Relaxed structures from a DFT study of these cases:
- Ag in place of one Ni atom in the top plane of the ferromagnetic Ni(100) surface
- Ag in place of one Ni atom 1.7 Å below the ferromagnetic Ni(100) surface
- Ag in place of one Ni atom 3.4 Å below the ferromagnetic Ni(100) surface
- Ag in place of one Ni atom 5.2 Å below the ferromagnetic Ni(100) surface

They can include metastable forms, forms that only their symmetry keeps from distorting, and reference structures, such as a clean host or a free molecule. Many lattices were held, and may come from another functional. Learned potentials proposed many of the starting structures, and made any amorphous part.

A slab (1 Ag and 62 Ni atoms, net moment 37.8 μB), relaxed in rev-vdW-DF2 with the first 18 atoms held:
63
Lattice="7.4071 0 0 0 7.4071 0 0 0 24" pbc="T T F"
Ni 0 0 5.5
Ni 2.469 0 5.5
Ni 4.938 0 5.5
Ni 0 2.469 5.5
Ni 2.469 2.469 5.5
Ni 4.938 2.469 5.5
Ni 0 4.938 5.5
Ni 2.469 4.938 5.5
Ni 4.938 4.938 5.5
Ni 1.234 1.234 7.246
Ni 3.704 1.234 7.246
Ni 6.173 1.234 7.246
Ni 1.234 3.704 7.246
Ni 3.704 3.704 7.246
Ni 6.173 3.704 7.246
Ni 1.234 6.173 7.246
Ni 3.704 6.173 7.246
Ni 6.173 6.173 7.246
Ni 0 0 8.998
Ni 2.469 0 8.998
Ni 4.938 0 8.997
Ni 0.001 2.47 9
Ni 2.468 2.47 9
Ni 4.938 2.469 8.998
Ni 0.001 4.938 9
Ni 2.468 4.937 9
Ni 4.938 4.938 8.998
Ni 1.235 1.232 10.748
Ni 3.705 1.233 10.746
Ni 6.171 1.233 10.746
Ni 3.706 3.704 10.747
Ni 6.17 3.704 10.747
Ni 1.235 6.175 10.748
Ni 3.705 6.174 10.746
Ni 6.171 6.174 10.746
Ni 1.234 3.704 10.755
Ni 2.473 0 12.498
Ni 4.938 0 12.504
Ni 7.402 0 12.498
Ni 2.473 2.465 12.491
Ni 4.938 2.465 12.498
Ni 7.403 2.465 12.491
Ni 2.473 4.942 12.491
Ni 4.938 4.943 12.498
Ni 7.403 4.942 12.491
Ni 1.234 1.244 14.234
Ni 1.235 3.704 14.246
Ni 3.695 3.704 14.233
Ni 6.181 3.704 14.233
Ni 1.234 6.164 14.234
Ni 3.713 1.226 14.27
Ni 6.163 1.226 14.27
Ni 3.713 6.182 14.27
Ni 6.163 6.181 14.27
Ni 0.062 0 15.935
Ni 2.405 0 15.936
Ni 2.471 2.468 15.938
Ni 4.938 2.533 15.936
Ni 7.406 2.468 15.937
Ni 2.471 4.939 15.938
Ni 4.938 4.875 15.936
Ni 7.406 4.939 15.937
Ag 4.938 0.001 16.42

A slab (1 Ag and 62 Ni atoms, net moment 37.8 μB), relaxed in rev-vdW-DF2 with the first 18 atoms held:
63
Lattice="7.4071 0 0 0 7.4071 0 0 0 24" pbc="T T F"
Ni 0 0 5.5
Ni 2.469 0 5.5
Ni 4.938 0 5.5
Ni 0 2.469 5.5
Ni 2.469 2.469 5.5
Ni 4.938 2.469 5.5
Ni 0 4.938 5.5
Ni 2.469 4.938 5.5
Ni 4.938 4.938 5.5
Ni 1.234 1.234 7.246
Ni 3.704 1.234 7.246
Ni 6.173 1.234 7.246
Ni 1.234 3.704 7.246
Ni 3.704 3.704 7.246
Ni 6.173 3.704 7.246
Ni 1.234 6.173 7.246
Ni 3.704 6.173 7.246
Ni 6.173 6.173 7.246
Ni 0 -0.001 9.001
Ni 2.469 0 8.996
Ni 4.938 0 9.001
Ni 0 2.469 8.996
Ni 2.469 2.469 8.996
Ni 4.938 2.469 8.996
Ni 0 4.938 9.001
Ni 2.469 4.938 8.996
Ni 4.938 4.938 9.002
Ni 1.241 1.241 10.745
Ni 3.697 1.24 10.745
Ni 6.172 1.24 10.746
Ni 1.241 3.697 10.745
Ni 3.697 3.697 10.745
Ni 6.172 3.698 10.746
Ni 1.24 6.172 10.746
Ni 3.698 6.172 10.746
Ni 6.172 6.172 10.757
Ni 0.028 0.027 12.468
Ni 2.469 0 12.508
Ni 4.91 0.028 12.468
Ni 0 2.469 12.508
Ni 2.469 2.469 12.52
Ni 4.937 2.469 12.509
Ni 0.028 4.91 12.468
Ni 2.469 4.937 12.509
Ni 4.911 4.91 12.468
Ni 1.229 1.228 14.279
Ni 3.709 1.228 14.279
Ni 6.172 1.279 14.299
Ni 1.229 3.709 14.279
Ni 3.71 3.709 14.279
Ni 6.173 3.659 14.299
Ni 1.279 6.172 14.299
Ni 3.659 6.172 14.299
Ag 6.173 6.173 14.309
Ni 2.469 0.009 15.998
Ni 0.01 2.468 15.998
Ni 2.468 2.468 15.969
Ni 4.928 2.469 15.998
Ni 2.469 4.927 15.998
Ni 0.056 0.055 16.073
Ni 4.883 0.055 16.073
Ni 0.055 4.882 16.073
Ni 4.883 4.882 16.073

A slab (1 Ag and 62 Ni atoms, net moment 37.8 μB), relaxed in rev-vdW-DF2 with the first 18 atoms held:
63
Lattice="7.4071 0 0 0 7.4071 0 0 0 24" pbc="T T F"
Ni 0 0 5.5
Ni 2.469 0 5.5
Ni 4.938 0 5.5
Ni 0 2.469 5.5
Ni 2.469 2.469 5.5
Ni 4.938 2.469 5.5
Ni 0 4.938 5.5
Ni 2.469 4.938 5.5
Ni 4.938 4.938 5.5
Ni 1.234 1.234 7.246
Ni 3.704 1.234 7.246
Ni 6.173 1.234 7.246
Ni 1.234 3.704 7.246
Ni 3.704 3.704 7.246
Ni 6.173 3.704 7.246
Ni 1.234 6.173 7.246
Ni 3.704 6.173 7.246
Ni 6.173 6.173 7.246
Ni 0 0 9.014
Ni 2.474 0 9.002
Ni 4.933 0 9.001
Ni 0 2.474 9.001
Ni 2.475 2.475 8.998
Ni 4.932 2.475 8.998
Ni 0 4.933 9.001
Ni 2.475 4.932 8.998
Ni 4.932 4.932 8.998
Ni 1.265 1.265 10.729
Ni 6.142 1.265 10.729
Ni 1.265 6.142 10.729
Ni 6.142 6.142 10.729
Ni 3.704 1.239 10.768
Ni 1.239 3.704 10.768
Ni 3.704 3.704 10.779
Ni 6.168 3.704 10.768
Ni 3.704 6.168 10.768
Ni 2.522 0 12.547
Ni 4.885 0 12.547
Ni 0 2.522 12.547
Ni 2.466 2.466 12.546
Ni 4.941 2.466 12.546
Ni 0 4.885 12.547
Ni 2.466 4.941 12.546
Ni 4.941 4.941 12.546
Ag 0 0 12.554
Ni 3.704 1.239 14.337
Ni 1.239 3.704 14.337
Ni 3.703 3.704 14.318
Ni 6.168 3.704 14.337
Ni 3.704 6.168 14.337
Ni 1.267 1.267 14.382
Ni 6.141 1.267 14.382
Ni 1.267 6.141 14.382
Ni 6.141 6.141 14.382
Ni 0 0 16.025
Ni 2.478 0 16.045
Ni 4.928 0 16.045
Ni 0 2.479 16.045
Ni 2.482 2.482 16.049
Ni 4.924 2.483 16.049
Ni 0 4.929 16.045
Ni 2.482 4.925 16.049
Ni 4.924 4.925 16.049

A slab (1 Ag and 62 Ni atoms, net moment 37.8 μB), relaxed in rev-vdW-DF2 with the first 18 atoms held:
63
Lattice="7.4071 0 0 0 7.4071 0 0 0 24" pbc="T T F"
Ni 0 0 5.5
Ni 2.469 0 5.5
Ni 4.938 0 5.5
Ni 0 2.469 5.5
Ni 2.469 2.469 5.5
Ni 4.938 2.469 5.5
Ni 0 4.938 5.5
Ni 2.469 4.938 5.5
Ni 4.938 4.938 5.5
Ni 1.234 1.234 7.246
Ni 3.704 1.234 7.246
Ni 6.173 1.234 7.246
Ni 1.234 3.704 7.246
Ni 3.704 3.704 7.246
Ni 6.173 3.704 7.246
Ni 1.234 6.173 7.246
Ni 3.704 6.173 7.246
Ni 6.173 6.173 7.246
Ni 2.498 0.029 8.977
Ni 4.938 0.004 9.013
Ni 7.378 0.029 8.977
Ni 2.472 2.469 9.013
Ni 4.938 2.469 9.022
Ni 7.403 2.469 9.013
Ni 2.498 4.909 8.977
Ni 4.938 4.935 9.013
Ni 7.378 4.909 8.977
Ni 3.701 1.232 10.792
Ni 6.175 1.232 10.792
Ni 1.235 1.286 10.796
Ni 1.234 3.652 10.796
Ni 3.701 3.707 10.792
Ni 6.175 3.706 10.792
Ag 1.233 6.173 10.801
Ni 3.754 6.173 10.795
Ni 6.12 6.173 10.796
Ni 2.503 0.035 12.615
Ni 4.938 0.007 12.574
Ni 7.372 0.035 12.615
Ni 2.476 2.469 12.575
Ni 4.938 2.469 12.56
Ni 7.4 2.469 12.574
Ni 2.503 4.904 12.615
Ni 4.938 4.932 12.575
Ni 7.372 4.904 12.615
Ni 1.234 1.242 14.349
Ni 1.234 3.696 14.349
Ni 1.234 6.173 14.329
Ni 3.711 6.173 14.349
Ni 6.165 6.173 14.349
Ni 3.712 1.243 14.359
Ni 6.163 1.244 14.359
Ni 3.712 3.695 14.359
Ni 6.164 3.695 14.359
Ni 0.002 2.469 16.05
Ni 2.466 2.469 16.049
Ni 0.003 4.942 16.034
Ni 2.465 4.942 16.034
Ni 4.937 4.941 16.049
Ni 0.003 7.404 16.034
Ni 2.465 7.404 16.034
Ni 4.938 7.405 16.049
Ni 4.937 2.47 16.06
